{"formula": "CsKBiF6", "sg": "P3m1", "xc": "hybrid DFT (HSE06)", "remark": "doubtful: the average over energy may be far from the value at the Fermi level itself, and can even change the other way", "DOS near E_F (about ±0.4 eV) [states/eV per atom]": 0.291}
{"formula": "MgCd2Zn2Se5", "sg": "Imm2", "xc": "DFT (PBEsol)", "calculated density [g/cm³]": 5.081, "average nearest-neighbor distance [Å]": 2.528, "unit cell dimension a [Å]": 4.135, "lattice constant b [Å]": 4.139, "c-axis lattice parameter [Å]": 29.58, "average distance from the Se site to its 4 nearest neighbors [Å]": 2.545}
{"formula": "Cs2NaFeCl6 double perovskite", "sg": "Fm-3m", "case": "+0.75% shear strain between [001] and [110]", "xc": "MACE-MPA-0 (machine-learned potential)", "lowest zone-center optical phonon frequency (negative if imaginary) [cm⁻¹]": 32.39}
{"formula": "CaNi2Si", "sg": "P63/mmc", "xc": "DFT (r2SCAN)", "ab-plane electron-phonon resistivity at 300 K [uOhm cm]": 8.395, "phonon-limited electrical resistivity ρ_c at 300 K [uOhm cm]": 48.81, "dimensionless electron–phonon coupling λ_el-ph": 0.336, "electronic mean free path ℓ at 300 K [nm]": 9.187}
{"formula": "tetragonal MnAu7", "sg": "I4/mmm, no. 139", "xc": "r2SCAN-L", "formation energy from the elements [eV per atom]": 0.0}
{"formula": "hexagonal TiSiO4", "sg": "P63mc, no. 186", "xc": "DFT (PBEsol)", "CBM effective mass [m₀]": 2.76}
{"formula": "cubic TiMo2Pt", "sg": "F-43m, no. 216", "xc": "DFT-LDA", "cell volume per atom [Å3/atom]": 15}
{"formula": "tetragonal Sr2ZnSe2F2", "sg": "P-4m2, no. 115", "case": "at the lattice parameters of Sr2ZnTe2F2", "xc": "DFT-LDA", "remark": "without LO-TO splitting", "highest-frequency Γ mode without LO–TO splitting [cm⁻¹]": 288}
{"formula": "HfSnS4", "sg": "P3m1", "case": "+3% uniaxial strain along [1-100]", "xc": "r2SCAN+D3(BJ)", "cell volume per atom [Å3/atom]": 23}
{"formula": "triclinic AgCuCdSnSeS3", "sg": "P1, no. 1", "case": "under biaxial strain of -1.5% in the (010) plane", "xc": "DFT (PBEsol)", "cell volume per atom [Å3/atom]": 23}
{"formula": "tetragonal Cd2Cu", "sg": "I4/mmm, no. 139", "xc": "SevenNet-l3i5 (machine-learned potential)", "remark": "doubtful: it relaxed to a cell whose proportions differ from the given one's by over 8%", "lowest zone-center optical phonon frequency (negative if imaginary) [cm⁻¹]": 67.43}
{"formula": "tetragonal Ba2SeTe", "sg": "P4/mmm, no. 123", "xc": "DFT (r2SCAN)", "formation energy from the elements [eV per atom]": -2.2}